Simulation summary

gas-phase dissociation Pt(CO)3(CNMe)⁺ → Pt(CO)2(CNMe) + CO⁺, CNMe: methyl isocyanide by ωB97M-V//ωB97X-D3(BJ) (remark: not checked against measurements) → ΔE_diss(0 K) 7.48 eV
amorphous form of In₂O₃, random atom, without defects by LAK ΔSCF on r2SCAN geometries (remark: not checked against measurements; a learned potential made the glass) → highest O 1s core-level shift among 56 sites, relative to the mean O 1s binding energy of the defect-free film 0.78 eV, site-to-site variation (1σ) in the O 1s core-level shift across 56 sites 0.34 eV, O 1s core-level shift (CLS) averaged over the 19 sites with 3 In as bonded neighbours and referenced to the mean O binding energy in the defect-free film -0.25 eV, O 1s core-level shift (CLS) averaged over the 37 sites with 4 In as bonded neighbours and referenced to the mean O binding energy in the defect-free film 0.16 eV
GeTe (germanium(II) telluride) in R3m, No. 160, polar rhombohedral, pulled along [21̄1̄0], all other stress components relaxed to zero by HSE06 on r2SCAN geometries (remark: the same calculation in r2SCAN missed its lab check; a rough estimate, from a coarse k-mesh; in r2SCAN an instability sets in before the peak) → ideal strength in tension, estimated at the strain where the r2SCAN stress peaks 8.37 GPa
Si3Ge (P-4m2) with P on 1.04% of the Si sites (3.8×10²⁰ cm⁻³), ordered alloy, periodic array of neutral dopants, site beside 4 Si, at the undoped r2SCAN lattice, site symmetry -42m, no spin-orbit coupling by HSE06 on r2SCAN geometries (remark: this method missed its lab check; another form is close in energy, and other methods may prefer it) → m_opt,∥c (undoped host, RBA, matched electron concentration) 0.350 m_e, optical effective mass perpendicular to the c axis (undoped host, rigid bands, same electron concentration) 0.470 m_e